Calculated properties

Calculations on GdVO4 [I41/a] with PBEsol+SOC yield a maximum spin magnetic moment on a single atom of 6.744 μ_B and a magnitude of the largest atomic orbital magnetic moment of 0.014 μ_B.
With r2SCAN, we obtain for a (110) film of NaBa2RuO6 (about 12 Å thick, with C for the outermost O) a maximum spin magnetic moment on a single atom of 1.163 μ_B.
With r2SCAN, we obtain for VMoO5(010) [Cm, no. 8] (3.7 Å film) a maximum spin magnetic moment on a single atom of 0.717 μ_B.
With AM05, we obtain for La2FeCoO6 [R-3, no. 148] a maximum spin magnetic moment on a single atom of 3.474 μ_B.
Calculations on the (001) surface of LiCrGe2O6 [C2/c] (5.1 Å film) with r2SCAN+rVV10 yield a maximum spin magnetic moment on a single atom of 2.442 μ_B.
With PBEsol, we obtain for FeF2(110) [C2/m, no. 12] (3.7 Å film) (remark: not the ground state) a maximum spin magnetic moment on a single atom of 3.625 μ_B.
Calculations on Mg3MnO4(100) [I4/mmm, no. 139] (4.3 Å film) with r2SCAN (remark: not the ground state) yield a maximum spin magnetic moment on a single atom of 4.304 μ_B.
With LDA, we obtain for MnRhCl6 [C2, no. 5] a maximum spin magnetic moment on a single atom of 3.549 μ_B.